Calculated properties

TmRu3B2 [P6/mmm] / r2SCAN / formation energy from the elements -0.53 eV atom⁻¹